RPBE run on BaNi2Cu3 (P6/mmm), face: (1 0 0) (remark: on (10−10)) finished: potential of zero charge (RPBE) = -2.42 V, Cdl (RPBE) = 19.3 μF/cm²